Computed values

ωB97M-V//r2SCAN+rVV10 gives the reaction C3H7Cl2Si* + H2O → C3H8Cl2OSi + H* at a full inhibitor layer of trichloro(propyl)silane (bound by Si(nPr)Cl3 + H* → SiC3H7Cl2* + HCl; 2.5 per nm²) on a-HfO2 (6.7 OH/nm²) (slab cell with a surface area of 1.19 nm²) (remark: r2SCAN+rVV10 missed its lab check on layers' densities and losses; one patch of a glass that a learned potential made; other bonds change too) a reaction energy before product desorption, relative to the separated reactants of 0.60 eV, an E(separated products) − E(separated reactants) of 1.08 eV and a by-product desorption energy of 0.49 eV.
r2SCAN+rVV10 predicts that the reaction O-H* + RuCpEt(CO)2 → O-Ru(C5H5)(CO)2* + C2H6 (RuCpEt(CO)2 = dicarbonyl(cyclopentadienyl)(ethyl)ruthenium) at a full inhibitor layer of (dimethylamino)trimethylsilane (bound by SiMe3(NMe2) + H* → SiC3H9* + C2H7N; 0.7 per nm²) on methylated amorphous SiO2 (a model of SiOCH), with 2.8 Si-CH3 and 1.4 OH per nm² (1.45 nm² cell) (remark: not checked against measurements; one patch of a glass that a learned potential made; the slab may have a lower form) has a reaction energy before product desorption, relative to the separated reactants of 0.08 eV and an E(separated products) − E(separated reactants) of 0.36 eV.